Calculated properties

| formula | symmetry | system | method | CO adsorption energy E_ads calculated within the random-phase approximation (RPA) [eV] |
|---|---|---|---|---|
| monoclinic Nb2Hf2C3(31-1) surface | #12 | - | RPA, on RPBE's structures | -2.15 |
| tetragonal Sn7Ir5(110) surface | #107 | - | RPA, on RPBE's structures | -1.83 |
| rhombohedral Co3Mg2Si(0001) surface | #166 | - | RPA, on RPBE's structures | -1.08 |
| orthorhombic InNi2Tm2(111) surface | #65 | sites: 2 | RPA, on RPBE's structures | -1.24 |